Computed values

rhombohedral Cd17Sr2 (R-3m) by r2SCAN -> volume 23 Å³/atom
Al4Si3O12 (Pnma), (011) surface by r2SCAN -> ionization energy 7.1 eV